Computed values

Crystal  Symmetry  Method  V/N [Å³ per atom]
RbAgGaF6  C2  r2SCAN  17.7
Ba2Al3GaO8  P1  PBEsol  14.9
ZrW2Mo5  I4/mmm  r2SCAN  16.3
Ni6Au3ZnCu2  C2/m  PBEsol  12.4